formula  space group  case  functional  result
CaMn2Bi2 (10-1) surface  P21/m  Bi termination above Mn  r2SCAN  vacuum work function 3.53 eV
DyCr6Ge6 (100) surface  Amm2  a half layer of DyGe2 termination above 3 Cr  r2SCAN  Δz of surface Dy (positive away from the slab center) -0.06 Å; Δz of surface Ge (positive away from the slab center) -0.07 Å